An O atom (bonded to 2 In and 1 Ga; 2.89 Å from the defect) at interstitial H (charge +1; as a hydroxyl; nearest metals Zn at 2.3 Å, In at 2.5 Å, In at 2.6 Å, Ga at 2.8 Å and Zn at 3.0 Å) in amorphous InGaZnO4 was studied in r2SCAN (remark: not checked against measurements; a learned potential made the glass; without the cell's charged background, about 0.2 eV higher per unit of positive charge; with the core hole its sign may differ), where its O 1s binding energy shift without final-state effects, relative to the O average in the defect-free film equals 0.14 eV and its ΔE<sub>B</sub>(O 1s, initial state) with respect to the same site in the defect-free cell equals 0.04 eV. Within HISS, substitutional Be on the Si site (Be<sub>Si</sub>) in low quartz (SiO<sub>2</sub>) (overall spin moment 1 μB when the defect charge is -1, 0 μB when it is -2) (remark: such values missed their lab check) is found to have a photon energy of vertical emission on electron capture at charge -1, if radiative of 3.07 eV, a vertical photoionisation energy for electron release from charge state -2 of 6.25 eV, a classical (Franck-Condon) emission energy for radiative hole capture at charge -2 of 2.73 eV and a vertical optical transition energy for hole ionization at q = -1 of 5.90 eV. S interstitial at the asymmetric 70° (10 -6 -4 1)/(8 -6 -2 -9) grain boundary in hcp Ru (MLFF-screened site, rank 11 out of 76 counting from the most stable, areal solute concentration 0.99 atoms/nm²) was studied in r2SCAN (remark: not checked against measurements), where its E<sub>seg</sub> relative to the most stable site in bulk Ru (negative if bound) equals -2.63 eV. The H–H complex (H<sub>i</sub>–H<sub>i</sub>) in monoclinic HfO<sub>2</sub> (charge 0, C1 symmetry, local vibrational mode: the 2nd highest of 4, a rattling of H2 mixed with its rotation, which is far from harmonic) was studied in r2SCAN, where its isotope shift of the harmonic frequency on replacing both H atoms of the defect with D equals -356.4 cm-1 and its H/D wavenumber ratio in the harmonic approximation on deuteration of both of the defect's hydrogen atoms equals 1.399.